First-principles data

compound & symmetry & theory & remark & net magnetic moment μ [μB/atom] \\
\hline
LaCO & C2/m & r2SCAN+rVV10 & - & 0.00 \\
Re47Sn & P-62m & DFT-PBEsol & - & 0.00 \\
Al2GdO6Y & Pmn2_1, No. 31 & DFT-r2SCAN & the magnetic order is undecided & 0.70 \\
RhTi2 & I4/mmm, No. 139 & DFT-r2SCAN & - & 0.00 \\
BrCTh & C2/m, No. 12 & r2SCAN+D4 & - & 0.00 \\
B2C2Ti3 & R-3m, No. 166 & DFT-PBEsol & - & 0.00 \\
BMgPt3 & P4mm, No. 99 & DFT-r2SCAN & - & 0.00 \\
perovskite CsCaH3 & Pm-3m & DFT-r2SCAN & - & 0.00 \\
BaSrPt & R3m & DFT-r2SCAN & - & 0.00 \\
La2LiOs & Fm-3m, No. 225 & r2SCAN+rVV10 & - & 0.00 \\
Bi2IO4Y & P4/mmm, No. 123 & r2SCAN+rVV10 & - & 0.00 \\
RbTe3YZn & Pnma, No. 62 & r2SCAN+rVV10 & - & 0.00 \\
AsTiZr & P4/nmm, No. 129 & DFT-PBE & - & 0.00 \\
NaSe2Y & R-3m, No. 166 & r2SCAN+rVV10 & - & 0.00 \\
Ba2YFeO6 & Fm-3m & r2SCAN+U & - & 0.00 \\
iridium diboride (IrB2) & R-3m, No. 166 & r2SCAN+rVV10 & - & 0.00 \\
As2BaCu4 & R-3m, No. 166 & DFT-r2SCAN & - & 0.00 \\
TiCuGe2 & P-3m1 & DFT-r2SCAN & - & 0.00 \\
magnesium tetrafluoroborate (Mg(BF4)2) & P-3m1, No. 164 & DFT-r2SCAN & - & 0.00 \\
Cl6ErNa3 & P-3c1, No. 165 & r2SCAN+rVV10 & 4f moments left out & 0.00 \\
CdCuTi2 & P4/mmm, No. 123 & DFT-r2SCAN & the magnetic order is undecided & 0.00 \\
Ac2GdLaO6 & Pm, No. 6 & DFT-r2SCAN & - & 0.00 \\
delta-niobium nitride & - & r2SCAN+rVV10 & - & 0.00 \\
Ag10CdSb & C2/m, No. 12 & DFT-r2SCAN & - & 0.00 \\